Simulation summary

[DFT-PBEsol] Ti at the Σ11 (332)[1-10] symmetric tilt grain boundary of fcc Cu, 1.20 nm² per solute atom (remark: the same calculation in r2SCAN missed its lab check): segregation energy from a substitutional site in bulk Cu (negative if bound) (most stable site) = -0.32 eV